When Al(CH3)2Cl2* → Al(CH3)2Cl* + Cl* on Al/Cu-terminated θ-CuAl2(101) is calculated with harmonic transition-state theory on optB88-vdW//rev-vdW-DF2 (remark: the same calculation in rev-vdW-DF2 missed its lab check on barriers), the log10 of the forward rate constant in s⁻¹ (200 °C) is 9.5, the log10 of the forward rate constant in s⁻¹ (300 °C) is 9.9, the log10 of the forward rate constant in s⁻¹ (400 °C) is 10.3 and the log10 of the backward rate constant in s⁻¹ (300 °C, per site at unit coverages) is 7.1.